perovskite KZnF3 [Pm-3m]
functional: r2SCAN with spin–orbit coupling
spin splitting of the valence band: 0.00 meV
linear-in-k valence-band spin-splitting parameter: 0.00 eV Å
conduction band spin-splitting energy: 0.00 meV
CB spin-splitting coefficient α: 0.00 eV Å

Ca2Pd4GeAs3 [P-4m2]
functional: r2SCAN
V_zz(Ca): 0.69 ×10²¹ V/m²
EFG asymmetry parameter η at the Ca site: 0.78
magnitude of C_Q(Ca): 0.681 MHz
position of the highest-frequency peak in the calcium NQR spectrum: 0.136 MHz
V_zz(Ge): -10.4 ×10²¹ V/m²
EFG asymmetry parameter η at the Ge site: 0.00

CaYCu2Si4 [No. 38]
functional: r2SCAN
C_abs/V of a small sphere in water (400–700 nm): 15 μm²/μm³
C_abs/V of a small sphere in water (700–1350 nm): 5.6 μm²/μm³

Co4RhIr [Immm]
functional: r2SCAN
mean ε2 over 800–2500 nm (interband only, no Drude term): 47

YPd5As [P4/mmm]
functional: r2SCAN
mean ε2 over 800–2500 nm (interband only, no Drude term): 25

Ti2WPt [No. 123]
functional: r2SCAN
density of states at the Fermi level: 0.65 per eV per atom

Cs2Th(AsO4)2 [No. 141]
functional: r2SCAN
density-of-states mass of conduction electrons: 0.58 m_0
effective density of states in the conduction band at 300 K: 1.1e+19 cm⁻³
CB1–CB2 separation: 1.06 eV
hole effective mass m_h*: 2.9 m_0
hole density-of-states effective mass: 7.8 m_0
valence band effective density of states N_v at 300 K: 5.4e+20 cm⁻³

K2MoF6 [No. 164]
functional: r2SCAN+U
molybdenum site moment: 1.11 μ_B
fluorine site moment: 0.03 μ_B

MgZn2-type ScRe2
functional: r2SCAN
mean atoms-in-molecules (AIM) basin volume for Sc: 10.5 Å³
mean atoms-in-molecules (AIM) basin volume for Re: 20.5 Å³

Ir3Sn2Ge2 [C2/m]
functional: r2SCAN
mean atoms-in-molecules (AIM) basin volume for Ir: 20.6 Å³
mean atoms-in-molecules (AIM) basin volume for Sn: 17.8 Å³
mean atoms-in-molecules (AIM) basin volume for Ge: 16.1 Å³

Li2MnSn3O8 [No. 166]
functional: r2SCAN+U
electron band mass: 0.38 m_0

CaIrZn [C2/m]
functional: r2SCAN
Ir–Ir nearest-neighbor distance: 2.45 Å
distance between the nearest iridium and zinc atoms: 2.50 Å
distance between the nearest calcium and iridium atoms: 3.04 Å